{"compound": "low-density amorphous InGaZnO4 (mass density 5.53 g/cm³) containing an H_i defect", "system": "local coordination 2 In, mean of 3 sites", "method": "HSE06", "remark": "a learned potential made the glass; not checked against measurements; in r2SCAN it would probably ionise first at some sites; a larger cell would probably lower r2SCAN's barrier at some sites", "lowest elementary-step barrier for H leaving a metal to become a hydroxyl, charge -1 [eV]": 1.05}
{"compound": "TaC", "space_group": "Fm-3m", "system": "interstitial F, F takes a site of C and pushes that atom out, under 1 bar each of HF and H2, if no compound forms", "method": "r²SCAN+rVV10 on rescaled r²SCAN geometries", "remark": "not checked against measurements", "log₁₀ solubility of F (F/host atomic ratio) at 100 °C": -75.4, "log₁₀ solubility of F (F/host atomic ratio) at 400 °C": -43.4, "log₁₀ solubility of F (F/host atomic ratio) at 800 °C": -28.4}
{"compound": "isolated neutral La–Tl atom pair", "system": "most stable electronic state found within the spin-unrestricted approach", "method": "scalar-relativistic CCSD(T)", "remark": "unlike r2SCAN's", "2M_S at R = 1 Å": 2}
{"compound": "bare Ru(0001) slab", "system": "bis(ethylcyclopentadienyl)ruthenium adsorbed on a full inhibitor layer of hexanethiol (bound by HexSH → C6H13S* + ½ H2; 5.7 per nm²), less one molecule per cell,, 1.57 nm² surface unit cell", "method": "transition-state theory on r²SCAN+rVV10", "remark": "not checked against measurements; with estimated vibrations", "log10[k_des,mol (s⁻¹)] at 150 °C": 12.9}
{"compound": "bare Mo(110) slab", "system": "reaction BuSH → SBu* + H* (by S-H scission; BuSH = butanethiol), 1.12 nm² surface unit cell", "method": "optB88-vdW//r²SCAN+rVV10", "remark": "not checked against measurements", "energy of the adsorbed products relative to the separated reactants [eV]": -3.40}
{"compound": "surface-hydroxylated (0001) α-Al2O3 (areal density of bridging OH = 15.3 nm⁻²)", "system": "O atom (in CH3O3S, which has no bond to the surface; bonded to S; accepting an H bond from O; one of 2 alike) of reacted MeSO3H (split into CH3O3S (with no bond to the surface) and H (on O)), surface concentration Γ = 0.73 nm⁻²", "method": "r²SCAN ΔSCF on r²SCAN+rVV10 geometries", "remark": "its lab check passed, but had no case like this; other products may be lower", "O 1s XPS peak position on a binding-energy scale zeroed at the adsorbate-free surface's vacuum level and calibrated with one measured line [eV]": 535.89, "O 1s core-level shift with respect to the substrate line [eV]": 1.65, "O 1s initial-state shift vs. the substrate line [eV]": 0.98, "relaxation contribution to the O 1s chemical shift with respect to the substrate peak [eV]": 0.67}
{"compound": "monoclinic HfO2(010) slab contacted on both sides by TiN(001)", "system": "O atom (bonded to 2 Hf at 1.97 to 2.10 Å and 1 Ti at 2.08 Å; 3.0 Å from the defect's centre; 2.0 Å into the monoclinic HfO2(010) from the electrode's outer plane) at interstitial F (2.0 Å into the monoclinic HfO2(010) from the electrode's outer plane) in a stack", "method": "PBEsol ΔSCF on r²SCAN geometries", "remark": "atoms' shifts narrowly missed their lab check; one small model of the interface; the stack has a lower, rebuilt form; includes a wider rearrangement of the stack; atoms move off their sites; the shift's zero is unsure by a few tenths of an eV", "ΔE_B(O 1s) with respect to the mean E_B 3 to 5.5 Å from the metal in monoclinic HfO2(010) without the defect [eV]": -0.51, "O 1s core-level shift in the initial-state approximation, referenced to the average over sites 3–5.5 Å from the metal in defect-free m-HfO2(010) [eV]": -0.24, "final-state (screening) component of the O 1s binding-energy shift with respect to the mean peak position 3–5.5 Å from the metal in monoclinic HfO2(010) without the defect [eV]": -0.27}
{"compound": "a-InGaZnO (In:Ga:Zn = 2:1:1)", "system": "O atom (bonded to 1 In, 1 Ga and 1 Zn at 1.84 to 2.03 Å), quenched, defect-free, sample ID 3", "method": "r²SCAN", "remark": "such values missed their lab check; a learned potential made the glass", "oxygen-17 quadrupolar coupling C_Q [MHz]": 3.73, "η (EFG)": 0.49}
{"compound": "α-cristobalite SiO2(101) slab bearing 4.9 single silanols (≡Si-OH) per square nanometer of surface", "system": "band of the bend of OH bonded to Hf and Si (one mode per cell) at the reacting site before the step O-HfCl3* + H2O → O-HfCl2(OH)* + HCl (earlier: HfCl4 binds at O-H and loses Cl as HCl), 1.6 nm² supercell", "method": "PBEsol", "remark": "not checked against measurements; rough, from few k-points", "in-plane IR intensity per cell (x + y) [km/mol]": 120}
{"compound": "LaAlO3 crystallized in a perovskite lattice", "system": "(001) epitaxial film at a biaxial misfit strain of -2%, I4/mcm phase", "method": "DD-PBE0 on r²SCAN+rVV10 geometries", "remark": "not checked against measurements", "theoretical electronic band gap [eV]": 4.99}
{"compound": "AlCl3 on a free-standing MoSe2 monolayer", "system": "coverage 0.66 × 10¹⁴ cm⁻², molecular state", "method": "r²SCAN+rVV10", "E_def,surf [eV]": 0.02, "E_def(adsorbate) [eV]": 0.28, "interaction energy of the deformed adsorbate and surface [eV]": -1.08, "non-local van der Waals contribution to the adsorption energy [eV]": -0.35, "zero-point energy change upon adsorption (ΔZPE) [eV]": 0.02, "largest harmonic wavenumber of the adsorbed species [cm⁻¹]": 568}
{"compound": "SiGe (F-43m) with B on 6.25% of the Si sites (1.5×10²¹ cm⁻³)", "system": "ordered alloy, periodic array of neutral dopants, at the undoped r2SCAN lattice, no spin-orbit coupling", "method": "LAK on r²SCAN geometries", "remark": "not checked against measurements", "E_VBM − E_F [eV]": 0.441, "conduction band minimum relative to the Fermi level [eV]": 1.532}
{"compound": "Al(CH3CH(CH2)CH3)2Cl surface species on the Al-terminated (110) facet of Al3Ti", "method": "RPBE//rev-vdW-DF2", "remark": "the same calculation in rev-vdW-DF2 missed its lab check; some starts fell apart, so it may be short-lived", "chemisorption or physisorption energy (negative if bound) [eV]": 0.02, "E_form using solid Al and CH4, HCl and H2 gases as references [eV]": 5.27}
{"compound": "cubic IrAl", "space_group": "Pm-3m, No. 221", "system": "(110) APB, displacement vector 1/2[1-11], after lateral sliding from the ideal structure, 3% compressive strain normal to the plane, including work against that constant stress", "method": "RPBE on r²SCAN geometries", "remark": "the same calculation in r2SCAN missed its lab check", "fault energy per unit area [mJ/m²]": 705}
{"compound": "a free-standing (110) film of 6 cation layers cut from monoclinic (P21/c) Hf0.5Zr0.5O2", "system": "Hf and Zr in alternate planes, bare", "method": "HSE06 on r²SCAN+rVV10 geometries", "remark": "not checked against measurements; the k-mesh can miss a band edge", "ionisation energy (mean of both faces) [eV]": 6.68, "EA (average of both surfaces) [eV]": 1.56, "theoretical electronic band gap (counting any surface states) [eV]": 5.12}
{"compound": "Al-terminated C15 Al2Ca(111) with a flat, clean surface", "system": "terminated with the top layer 1.73 Å above the next ((Ca)) layer, (1×1) surface cell", "method": "r²SCAN + Boltzmann transport", "remark": "this method missed its lab check on pure metals", "diffuse scattering fraction 1 - p (0 for specular scattering)": 0.486, "dρ/d(1/t) per surface in the thick-film limit [μΩ cm nm]": 8.68, "diffuse fraction (1 − p) for the unrelaxed atomic positions, 0 for mirror-like reflection": 0.492, "resistivity size-effect coefficient per surface, Δρ × t, thick-film limit, diffuse limit (p = 0) [μΩ cm nm]": 17.83}